Simulation summary

## La3Sc5O12 (space group Ia-3d), V on Sc's site
the study of a defect (r2SCAN, against HSE06's band edges) results
defect formation energy at mid-gap under the most favorable growth conditions: -1.69 eV

## Sc4Pt3Zn (space group R-3m)
r²SCAN results
elastic shear modulus: 32 GPa
Young's modulus (Y): 88 GPa

## Pb2MgWO6 (space group Fm-3m)
HSE06 results
calculated VBM–CBM gap: 3.57 eV

## AlMn$_2$ (space group I4/mmm)
r²SCAN results
RMS Fermi velocity v$_F$,rms: 3.30 10⁵ m/s
plasma frequency along the a axis: 2.82 eV
plasma frequency for light polarized along b: 2.82 eV
plasma frequency along the c axis: 5.84 eV

## C$_3$NbTa$_2$ (space group P$\bar{3}$m1)
r²SCAN results
bulk elastic modulus: 330 GPa

## LiAlSe2 (space group I-42d), (101) surface
r²SCAN results
surface energy σ: 0.55 J/m^2

## InLiO$_4$Sn (110) surface (space group Imma)
r2SCAN+rVV10 results
electron affinity E$_{ea}$ calculated with a semilocal XC functional: 3.71 eV
semilocal ionization energy: 6.58 eV

## MgRhSc$_4$ (space group F$\bar{4}$3m)
r²SCAN results
ΔE$_f$: -0.37 eV/atom